DFT results

Ag2ZnSiSe3S (Pmn21) by r²SCAN => CBM effective mass 0.16 m₀
GaAl2As3 (P31m) by HLE17 => CBM effective mass 0.11 m₀
RbCsI2O6 (No. 6) by vdW-DF3-opt2 => CBM effective mass 0.52 m₀
Al4SnSiTe2 (No. 82) by r²SCAN (remark: doubtful) => CBM effective mass 0.36 m₀
magnesium mercury zinc selenide (Mg2HgZnSe4) (No. 121) by GGA-PBEsol => CBM effective mass 0.11 m₀
Si3GeSn2 (No. 119) by r²SCAN+SOC => CBM effective mass 0.10 m₀
GaNbO4 (gallium niobate) (No. 63) by rMGGAC => CBM effective mass 0.99 m₀
KAlGeO4 (No. 82) by DFT-LDA => CBM effective mass 0.48 m₀
Cs2LaBiS4 (P2/m) by SG4 => CBM effective mass 0.39 m₀
RbPCl3F (P1) by HSE (remark: doubtful) => CBM effective mass 5.00 m₀
CaGeTe2 (No. 6) by SCAN+rVV10 (remark: doubtful) => CBM effective mass 0.21 m₀
cesium zinc scandium fluoride (CsZnScF6) (No. 149) by r²SCAN+SOC => CBM effective mass 0.71 m₀
Sr4AsBiO (No. 107) by r²SCAN => CBM effective mass 0.26 m₀
Cs2Y2MgCdSe6 (No. 38) by GGA-PBEsol => CBM effective mass 0.57 m₀
BaSbBiO6 (P312) by HSE => CBM effective mass 0.48 m₀
YSeI (No. 59) by r²SCAN+rVV10 (remark: doubtful) => CBM effective mass 0.64 m₀